DFT results

Task: estimate the HSE result for InAsSe3 (#62) (carriers: electrons).
Answer: HSE06 electron effective mass along the lightest direction 0.16 m_0, largest principal electron effective mass (HSE06) 0.75 m_0, assured DOS mass md* for electrons from HSE06 0.57 m_0, HSE06 Fermi surface complexity factor for electrons 2.5, assured n-type complexity factor calculated with the HSE06 hybrid functional 2.5 and HSE06 minimum direct CB1–CB2 splitting near the CBM 0.00 eV

Q: What does HSE give for silicon monophosphide (#165) (carriers: electrons)?
A: The HSE06 electron effective mass along the lightest direction is 0.25 m_0, the largest principal electron effective mass (HSE06) is 45.73 m_0, the assured DOS mass md* for electrons from HSE06 is 3.61 m_0, the HSE06 Fermi surface complexity factor for electrons is 30.5, the assured n-type complexity factor calculated with the HSE06 hybrid functional is 30.5 and the HSE06 minimum direct CB1–CB2 splitting near the CBM is 0.00 eV.